First-principles data

| compound | space group | functional | remark | result |
|---|---|---|---|---|
| KNaCu2Br4 | I222, no. 23 | DFT-PBEsol | - | transverse elastic wave velocity in the polycrystal 1.064 km/s; Θ_D (elastic) 116.6 K |
| Nb4Pt | C2/m, no. 12 | DFT-HSE06 | - | density of states N(E) averaged over approximately E_F ± 0.4 eV 0.652 states/eV per atom |
| CsLuSSe | R3m | MS-B86bl | - | V/N 30.1 A^3/atom |
| PtPdTe4 | P-3m1, no. 164 | PET-OMat-S (machine-learned potential) | - | bulk modulus K 54 GPa |
| WRu2Cu | P4/mmm, no. 123 | RPA@r²SCAN | doubtful: it includes the strain energy of another functional's geometry | E_f 0.25 eV atom⁻¹ |
| Sr2CuO2Cl | R-3m | DFT-PBEsol | without LO-TO splitting | maximum zone-center phonon frequency (no LO-TO splitting) 651 cm-1 |
| MgTeO4 | I-4, no. 82 | DFT-r2SCAN | - | V/N 21.9 A^3/atom |
| AgCu5 | R32, no. 155 | DFT-HSE06 | - | density of states N(E) averaged over approximately E_F ± 0.2 eV 0.243 states/eV per atom |